First-principles data

A free-standing 0.87 nm thick (111) film of TiSi2 (Fddd) (with a the shortest axis and c the longest, 14 atomic layers, both faces Si-terminated and cut 0.28 Å above the next Si layer, with 4.4 Cl atoms/nm² adsorbed in an ordered layer on the top face) was studied in DFT (r2SCAN), where its perpendicular offset Δz of Cl above the highest-lying atom of the film equals 1.99 Å and its d$_{min}$(Cl_ads–Si) equals 2.07 Å.